PET-OMat-S (machine-learned potential) predicts that 1T-titanium(IV) selenide (4 GPa, 1T-type octahedral starting geometry) (remark: doubtful: it includes the strain energy of another functional's geometry) has an enthalpy relative to the R-3m structure of -55.99 meV/atom.